Simulation summary

Ti in P6/mmm, -1.2% uniaxial strain along [1-100] by DFT-r2SCAN => lattice constant a 4.532 Å, lattice constant c 2.829 Å, density 4.701 g/cm³, mean distance to the nearest neighbour 2.676 Å, shortest distance from Ti to its first shell of neighbours 2.600 Å, longest distance from Ti to its first shell of neighbours 2.992 Å; vs experiment: unstrained Ti (α, hexagonal, P63/mmc): density 4.5 g/cm³; unstrained Ti (ω, P6/mmm): a = 4.625, c = 2.813 Å